DFT results

supported Bi_5 cluster on bare β-phase Mo2N(001), most stable structure located, not reacted with the substrate by PBEsol (remark: the same calculation in r2SCAN+rVV10 missed its lab check; a much lower form may have been missed) → −E_form per atom of the adsorbed cluster, relative to isolated adatoms (positive = stable) -0.37 eV, energy cost of splitting off one atom as an isolated adatom -0.25 eV, Eb = (E_slab + n E_atom − E_cluster/slab)/n 4.11 eV, energy required to break up into separate 3- and 2-atom clusters on the surface 0.86 eV
a 4-atom Fe cluster on α-cristobalite SiO2(101) with 4.9 F per nm², lowest form found, unreacted with the surface by r²SCAN+rVV10 (remark: this method missed its lab check; rests on an intact structure that is metastable against reacting with the surface) → −E_form per atom of the adsorbed cluster, relative to isolated adatoms (positive = stable) 1.93 eV, energy cost of splitting off one atom as an isolated adatom 3.07 eV, excess energy per atom relative to the bulk metal 2.76 eV, Eb = (E_slab + n E_atom − E_cluster/slab)/n 2.13 eV, energy required to break up into separate 2- and 2-atom clusters on the surface 3.26 eV
zinc cluster containing 5 atoms, supported on copper(111), most stable structure located, not reacted with the substrate by PBEsol (remark: the same calculation in r2SCAN+rVV10 missed its lab check; a larger cell may hold a lower, longer shape) → −E_form per atom of the adsorbed cluster, relative to isolated adatoms (positive = stable) 0.12 eV, energy cost of splitting off one atom as an isolated adatom 0.33 eV, excess energy per atom relative to the bulk metal 0.04 eV, Eb = (E_slab + n E_atom − E_cluster/slab)/n 1.54 eV, energy required to break up into separate 3- and 2-atom clusters on the surface 0.34 eV
Au_n (n = 3) on O-precovered Mo(110) (½ ML O in threefold hollows, 2×1 periodicity), most stable structure located, not reacted with the substrate by RPBE (remark: the same calculation in r2SCAN+rVV10 missed its lab check) → −E_form per atom of the adsorbed cluster, relative to isolated adatoms (positive = stable) 0.11 eV, energy cost of splitting off one atom as an isolated adatom 0.22 eV, excess energy per atom relative to the bulk metal 0.13 eV, Eb = (E_slab + n E_atom − E_cluster/slab)/n 2.33 eV